Calculated properties

Formula & Space group & Method & Remark & Highest phonon wavenumber at q = 0 (without LO–TO splitting) [cm⁻¹] \\
\hline
tetragonal GdBi2O4I & P4/mmm, #123 & DFT (r2SCAN) & without LO-TO splitting & 524 \\